Calculated properties

Within GW (G₀W₀@HSE06), Li$_2$TlAsCl$_6$ (R$\bar{3}$) is found to have a theoretical bandgap of 4.81 eV.

Within HSE06+D3(BJ), SnPt$_2$Se$_6$ (P$\bar{3}$m1) (+1% biaxial strain in the (0001) plane) is found to have a theoretical bandgap of 0.00 eV.

Within PBEsol, Na2Rh (Fm-3m) is found to have a DOS near E$_F$ (about ±0.2 eV) of 2.079 states/eV per atom, a Fermi-surface average of v$_F$ of 1.193 10⁵ m/s, a near-E$_F$ spin polarization of -71.10 %, an elastic stiffness coefficient c$_{11}$ of 20.74 GPa, an elastic stiffness coefficient c$_{12}$ of 14.22 GPa and an elastic stiffness coefficient c$_{44}$ of -3.56 GPa.

Ba$_2$Sr$_2$SSe$_3$ (Pmmm) was studied in r2SCAN+D3(BJ)-ATM, where its enthalpy of formation equals -2.41 eV/atom.